phi-AgIn2, +0.75% uniaxial strain along [001] / r2SCAN meta-GGA (remark: doubtful: the k-mesh, or the interpolation on it, may be too coarse) / E(ε) − E(0): 0.199 meV/atom / σ (uniaxial, tension positive): 0.514 GPa
MgZrCo2 (space group Fm-3m), +3% biaxial strain in the (110) plane / EAM (force field) / E(ε) − E(0): 17.46 meV/atom / avg. in-plane stress (+ = tension): 5.382 GPa
Ti3NbAl8 (space group Cm, No. 8), -1% uniaxial strain along [010] / MACE-MPA-0 (machine-learned potential) / E(ε) − E(0): 0.602 meV/atom / σ (uniaxial, tension positive): -1.216 GPa
Rh5Al3 (space group Cmmm), -1% biaxial strain in the (010) plane / CHGNet 0.3.0 (machine-learned potential) / E(ε) − E(0): 1.907 meV/atom / avg. in-plane stress (+ = tension): -2.157 GPa